We ran LAK on r2SCAN geometries on an O atom (neighbours Ga at 1.84 Å (which has 4 O), Ga at 1.86 Å (4 O), Zn at 2.06 Å (4 O); 3.56 Å from the defect) at an O vacancy holding one H (charge -1; as H on metal; the missing O was bonded to 2 In, 1 Ga and 1 Zn; nearest metals Ga at 1.8 Å, Zn at 1.9 Å, In at 2.3 Å, In at 3.5 Å and In at 3.6 Å) in a-InGaZnO4 (cooling rate 270 K/ps) (remark: such values missed their lab check; a learned potential made the glass; metals trap two of the electrons, and in HSE06 such forms are almost never as stable as charge +1; includes a lasting rearrangement of the glass) and found that its ¹⁷O quadrupole coupling constant (C_Q) is 3.93 MHz and its quadrupole asymmetry parameter η is 0.58.